Computed values

DFT (r2SCAN) predicts that hexagonal ordered W0.75Mo0.25C (P-6m2, No. 187) has a volume of 10 Å³/atom.
DFT (r2SCAN) predicts that NaMnMoN3 (Cc) has a volume of 14 Å³/atom.